Simulation summary

ScAl (space group Pm-3m), He migration by the interstitial mechanism | r2SCAN+rVV10 on rescaled r2SCAN geometries (remark: not checked against measurements) | migration barrier for diffusion in three dimensions (without zero-point energy) 0.42 eV | migration barrier for diffusion in three dimensions (with zero-point energy from r2SCAN) 0.40 eV
Ta (space group Im$\bar{3}$m, no. 229), sulfur diffusing interstitially | r2SCAN (remark: not checked against measurements) | migration barrier for diffusion in three dimensions (without zero-point energy) 1.20 eV | migration barrier for diffusion in three dimensions (with zero-point energy) 1.18 eV